DFT results

harmonic transition-state theory on r²SCAN+rVV10//rev-vdW-DF2 predicts that the reaction cyclo[C(CH(CH)(CH2))CCHC(CH3)(O)CCH]* → CH3C(O)CCHC(CCH)CH(CH)CH2* on Ru(10-15) (remark: the same calculation in rev-vdW-DF2 missed its lab check on barriers) has a log10 of the forward rate constant in s⁻¹ (200 °C) of 2.4, a log10 of the forward rate constant in s⁻¹ (300 °C) of 4.4, a log10 of the forward rate constant in s⁻¹ (400 °C) of 5.9 and a log10 of the backward rate constant in s⁻¹ (300 °C) of -1.0.
harmonic transition-state theory on r²SCAN+rVV10//rev-vdW-DF2 predicts that the reaction HCOO* → HCO* + O* on Mo(321) (remark: the same calculation in rev-vdW-DF2 missed its lab check on barriers) has a log10 of the forward rate constant in s⁻¹ (200 °C) of 8.9, a log10 of the forward rate constant in s⁻¹ (300 °C) of 9.5, a log10 of the forward rate constant in s⁻¹ (400 °C) of 10.0 and a log10 of the backward rate constant in s⁻¹ (300 °C, per site at unit coverages) of -2.4.